First-principles data

r2SCAN+SOC predicts that Cu3Sn (P63/mmc) has a DOS within ~0.4 eV of E_F of 0.249 states/eV per atom.
PBEsol predicts that ScCoSi (Pnma, #62) has a DOS within ~0.4 eV of E_F of 0.562 states/eV per atom.
r2SCAN+SOC gives a neutral missing aluminum atom (VAl) in Nb2CAl MAX phase (P63/mmc, #194) (simulation box of 32 atoms) a DOS within ~0.4 eV of E_F of 0.429 states/eV per atom.
LAK predicts that Ga4PbSi (R3m, #160) has a DOS within ~0.4 eV of E_F of 0.381 states/eV per atom.
revTPSS gives Cu3Zn3P4 (P-43m, #215) a DOS within ~0.4 eV of E_F of 0.412 states/eV per atom.
r2SCAN predicts that substitutional zirconium on the niobium site (ZrNb) (site 1 of 4) in TaNb4N5 (Amm2, #38) (25% Zr doping) has a DOS within ~0.4 eV of E_F of 0.276 states/eV per atom.
r2SCAN gives substitutional germanium on the gallium site (GeGa) in Zr2Ga (I4/mcm, #140) (12.5% Ge doping) a DOS within ~0.4 eV of E_F of 0.861 states/eV per atom.
rev-vdW-DF2 gives MoSTe (P3m1) a DOS within ~0.4 eV of E_F of 0.123 states/eV per atom.
r2SCAN gives a neutral boron interstitial (B(i)) in W (simulation box of 32 atoms) a DOS within ~0.4 eV of E_F of 0.441 states/eV per atom.
PBEsol predicts that neutral titanium on the lithium site (TiLi) in thiospinel LiTi2S4 (simulation box of 28 atoms) (remark: doubtful) has a DOS within ~0.4 eV of E_F of 0.694 states/eV per atom.
PBEsol gives Zr3NbN4 (Cmmm, #65) a DOS within ~0.4 eV of E_F of 0.361 states/eV per atom.
PBE gives a neutral missing silicon atom (VSi) in WSiC2 (P63mc, #186) (simulation box of 32 atoms) a DOS within ~0.4 eV of E_F of 0.373 states/eV per atom.